DFT results

Crystal, Space group, Theory, Bulk modulus [GPa]
Sc3RhS6, C2/c, r2SCAN+rVV10, 66
Sc3Ti3N5, R3m, DFT-r2SCAN, 214
Sc5AsS4, Immm, r2SCAN+rVV10, 105
Co2CuTe, P4mm, DFT-r2SCAN, 32
Sn3Si2O(PO4)6, R-3, DFT-r2SCAN, 62
MoB2O6, Pmn21, r2SCAN+U, 29
V2GeAs3, C2/m, DFT-r2SCAN, 108
ordered Cd0.25Zn0.75BeSe2, P-42m, DFT-r2SCAN, 70
PaC, Fm-3m, DFT-r2SCAN, 180
Ho6ScSe8, Fm-3m, DFT-r2SCAN, 79
Cs2TaVN4, F-43m, DFT-r2SCAN, 113
CaGa2Te4, Cccm, r2SCAN+rVV10, 31